Calculated properties

SevenNet-0 (machine-learned potential) gives an atomically thin sheet of NbS2 (remark: doubtful: it includes the strain energy of another functional's geometry) a ΔE_f of -1.01 eV/atom.

DFT (LDA) predicts that AlYGe (No. 63) has a ΔE_f of -0.74 eV/atom.

DFT (LDA) gives Zn2CdMgO4 (No. 123) (m/n superlattice, m = 1, n = 1) a crystal density of 6.686 g/cm3, an average nearest-neighbour interatomic distance of 2.079 angstrom, a lattice constant a of 3.082 angstrom, a lattice parameter c of 8.665 angstrom, an average distance from Mg to its 6 nearest neighbors of 2.127 angstrom and an average distance from Cd to its 6 nearest neighbors of 2.224 angstrom.

DFT-PBE gives BiCd2Cl (No. 187) (remark: doubtful) a DOS near E_F (about ±0.4 eV) of 0.246 states/eV per atom.

MACE-MPA-0 (machine-learned potential) predicts that GaAlInScO6 (No. 146) (m/n superlattice, m = 1, n = 1) has a bulk modulus K of 164 GPa.

DFT (r2SCAN) predicts that Ni2CoFe2 (No. 8) has a magnetic moment per atom of 1.78 μ_B/atom.

DFT-PBE gives Sn4TeSSe2 (No. 123) (m/n superlattice, m = 1, n = 1) (remark: doubtful: differences from other cells or methods may come from unequal k-meshes, smearings or other settings) a mean atomic volume of 28.2 A^3/atom.

r²SCAN+SOC gives HgZnSSe (R3m) a calculated bandgap energy of 0.62 eV.